Compound  System  Functional  Remark  Heat of reaction at 298 K (ΔH) [eV]
reaction Ni(iPr-dad)2(g) + SiCl4(g) + 2 H2(g) → NiSi(s) + 2 CH3C(CH2)NH2(g) + 2 CH2CNH(g) + 3 C2H4(g) + 4 HCl(g)  iPr-dad: 1,4-diisopropyl-1,4-diazabutadiene  ωB97M(2) with measured sublimation enthalpies and rev-vdW-DF2's formation energy of the solid  the same calculation in ωB97M-V missed its lab check  7.94
reaction Ir(EtCp)(chd)(g) + 3/2 HCHO(g) → Ir(s) + C6H6(g) + 7/2 C2H4(g) + 3/2 CO(g)  chd: 1,3-cyclohexadiene  ωB97M-V with measured sublimation enthalpies  this method missed its lab check  0.72
reaction MoH2(EtCp)2(g) + 28/3 O3(g) → Mo(s) + 14 CO2(g) + 10 H2(g)  -  CCSD(T) with measured sublimation enthalpies  -  -72.77
reaction MoH2Cp2(g) + 2 SiCl4(g) + 4 H2(g) → MoSi2(s) + 2 CpH(g) + 8 HCl(g)  -  CCSD(T) with measured sublimation enthalpies and rev-vdW-DF2's formation energy of the solid  -  4.24
reaction WCl6(g) + 5 SiH3CH3(g) → WSi2(s) + 3 SiCl2(g) + 15/2 H2(g) + 5 CH3(g)  -  ωB97M-V with measured sublimation enthalpies and rev-vdW-DF2's formation energy of the solid  this method missed its lab check  8.50
reaction Rh(EtCp)(CO)2(g) + 37/4 O2(g) → Rh(s) + 7 CO2(g) + 2 CO(g) + 9/2 H2O(g)  -  CCSD(T) with measured sublimation enthalpies  -  -40.17
the reaction 4 Zn(C2H5)2(g) + RuCl4(g) → Ru(s) + 4 Zn(C2H5)Cl(g) + 4 C2H4(g) + 2 H2(g)  -  CCSD(T) with measured sublimation enthalpies  -  -3.90
reaction 3 Ir(CH2CHCH2)(CO)3(g) + 15 SiH2I2(g) → Ir3Si5(s) + 10 SiHI3(g) + 3 CH3CHCH2(g) + 9 CO(g) + 17/2 H2(g)  -  ωB97M(2) with measured sublimation enthalpies and rev-vdW-DF2's formation energy of the solid  the same calculation in ωB97M-V missed its lab check  -1.59
the reaction Ru(acac)2(CO)2(g) + Al(CH3)3(g) → RuAl(s) + 1/2 CH3CHCHC(CH3)O(g) + 3 CH3CCH(g) + 3/2 HCHO(g) + 2 CO(g) + 2 H2O(g)  acac: acetylacetonate  CCSD(T) with measured sublimation enthalpies and rev-vdW-DF2's formation energy of the solid  -  6.59
the reaction Cu(P(CH3)3)(acac)(g) + 3/2 [AlCl3]2(g) + 7/2 H2(g) → CuAl2(s) + Al(acac)Cl2(g) + P(CH3)3(g) + 7 HCl(g)  acac: acetylacetonate  ωB97M-V with measured sublimation enthalpies and rev-vdW-DF2's formation energy of the solid  this method missed its lab check  6.21
the reaction 3 Mo(CO)6(g) + 1/2 Si2H6(g) → Mo3Si(s) + 18 CO(g) + 3/2 H2(g)  -  ωB97M(2) with measured sublimation enthalpies and rev-vdW-DF2's formation energy of the solid  the same calculation in ωB97M-V missed its lab check  7.60
reaction IrH(PF3)4(g) + 2 SiH3Cl(g) → IrSi(s) + 4 PF3(g) + SiCl2(g) + 7/2 H2(g)  -  ωB97M(2) with measured sublimation enthalpies and rev-vdW-DF2's formation energy of the solid  the same calculation in ωB97M-V missed its lab check  3.02
the reaction Ni(PF3)4(g) + Si2Cl6(g) + 3 H2(g) → NiSi2(s) + 4 PF3(g) + 6 HCl(g)  -  ωB97M(2) with measured sublimation enthalpies and rev-vdW-DF2's formation energy of the solid  the same calculation in ωB97M-V missed its lab check  6.88